[r2SCAN+rVV10] SiHCl₃ on O-terminated TiN(111), with a full O layer occupying the next N layer's sites, molecular adsorption, coverage 1.08 nm⁻² (remark: not checked against measurements; an idealized termination): adsorption energy (negative if bound) = -0.41 eV
[r2SCAN+rVV10] SiHCl3 adsorbed on dried amorphous SiO2, with strained, exposed Si and 1.4 free OH per nm², coverage 0.69 per nm², intact (remark: this method missed its lab check; one small patch, and a learned potential made the glass; the surface is metastable, as it has a lower form; at best metastable, as a reacted form is lower in r2SCAN+rVV10): adsorption energy (negative if bound) = -0.57 eV
[rev-vdW-DF2] H₂ adsorbed on Si-terminated CoSi₂(111) with 16.1 × 10¹⁴ atoms/cm² of predeposited Si, lateral cell area: 1.12 nm² (remark: this method missed its lab check on clean surfaces): adsorption energy (negative if bound) = -0.04 eV, change in adsorption energy from the clean surface (positive if weaker) = 0.01 eV
[rev-vdW-DF2] Al(CH3CH(CH2)CH3)2(acac) adsorbed on Al/Co-terminated CoAl(110), acac: acetylacetonate (remark: this method missed its lab check): adsorption energy (negative if bound) = -2.07 eV, formation energy (against Al(s), CH4(g), H2O(g) and H2(g)) = 6.48 eV